Calculated properties

HF-containing peracetic acid (aq) oxidation of the Ge-Si bond of Ge(OH)3-SiH3 (SiGe cluster model), 3 further explicit waters, etchant at 1 mol/L, its parts already together, multistep oxidation by r²SCAN-D4/SMD//B3LYP-D4 (remark: this method missed its lab check) => Gibbs energy of the ninth transition state relative to the separated reactants (Ge-O forms, O-O breaks and 3 H transfers, 25 °C) -3.4 kJ/mol, Gibbs energy of the product complex relative to the separated reactants (25 °C) -442.8 kJ/mol